Calculated properties

We ran r²SCAN on Ba3Ga2SnGe (Imm2) and found that its reflectance (450 nm) is 45 %, its reflectance (550 nm) is 45 %, its reflectance (633 nm) is 42 % and its reflectance (650 nm) is 43 %.
When Ba8In2Sn (C2/m) is calculated with r²SCAN, the net spin moment (with spin-orbit coupling) is 1.97 μB per formula unit.